r2SCAN meta-GGA predicts that a slab cut parallel to the (110) plane of ZrNi2Ga (thickness ≈ 8 Å, Al substituted for the outermost Ga) has a work function φ of 3.87 eV.
vdW-DF3-opt2 gives the (110) surface plane of Ir3PtGa4 in P4/mmm (10.3 Å thick) a work function φ of 5.15 eV.
r²SCAN+D3(BJ) predicts that a sheet of LiC12 in P6/mmm (1 layer) has a work function φ of 3.29 eV.
r²SCAN+rVV10 predicts that V(I)^{0} in a sheet of CdI2 (36 atoms per supercell) has a work function φ of 3.66 eV.
GGA-PBEsol gives a slab cut parallel to the (111) plane of Cu2P (roughly 12 angstroms thick) a work function φ of 4.76 eV.
DFT-LDA gives the (110) surface plane of IrAl3 in Pnma (7.8 Å thick) a work function φ of 4.51 eV.
vdW-DF-cx predicts that a slab cut parallel to the (110) plane of Y2NiZn (thickness ≈ 10 Å, Lu substituted for the outermost Y) has a work function φ of 2.96 eV.
HSE06 hybrid DFT predicts that the (010) surface of AuAg3 in C2/m (5.7 Å film) (remark: doubtful) has a work function φ of 4.13 eV.
GGA-PBEsol gives the (10-10) surface of Ag5Se in P-62m (8.7 Å film) (remark: doubtful) a work function φ of 4.38 eV.
GGA-PBEsol gives the (11-20) surface plane of CoPt2Cu2 in R3m (5.3 Å thick) a work function φ of 4.89 eV.
N12 gives the (101) surface of NbIr2 in I41/amd (7.7 Å film) a work function φ of 4.05 eV.
GGA-PBEsol gives the (11-20) surface plane of SrAu2AgZn2 in P-3m1 (6.7 Å thick) a work function φ of 3.79 eV.
r2SCAN meta-GGA predicts that the (100) surface of MoIr4Cu3Al4 in C2 (12.2 Å film) has a work function φ of 4.73 eV.
rMS-RPBEl predicts that the (110) surface plane of NbPdZn2 in P4/mmm (4.1 Å thick) has a work function φ of 4.21 eV.
DFT-LDA gives P(Se) (site 3 of 4) in a sheet of VPtSe4 (doped with 12.5% phosphorus) a work function φ of 5.05 eV.
WC gives the (110) surface plane of V8Mo4Cr in C2/m (7.6 Å thick) a work function φ of 3.49 eV.
MS-B86bl gives the (10-10) surface plane of RhAl6Ge2 in P-62m (11.6 Å thick) a work function φ of 3.70 eV.
DFT-LDA predicts that a (110) film of Sr5MgIn4 (about 9 Å thick) has a work function φ of 3.37 eV.
r²SCAN+SOC gives the (100) surface of Ta2WMo8 in C2/m (15.5 Å film) a work function φ of 4.04 eV.
MVS predicts that the (010) surface of Ca3YZr2N6 in C2/m (5.0 Å film) has a work function φ of 3.66 eV.
MS1 predicts that a (100) film of MgLaY (about 8 Å thick, with Zn for the outermost Mg) has a work function φ of 2.98 eV.
GGA-PBEsol predicts that the (11-20) surface plane of Y2SnC in R-3m (5.4 Å thick) has a work function φ of 2.84 eV.
r2SCAN meta-GGA predicts that the (10-10) surface plane of Ba6Pt2Au in P-31m (6.8 Å thick) has a work function φ of 2.20 eV.
r2SCAN meta-GGA gives the (001) surface plane of Ni2SeTe2 in P-1 (19.9 Å thick) a work function φ of 4.77 eV.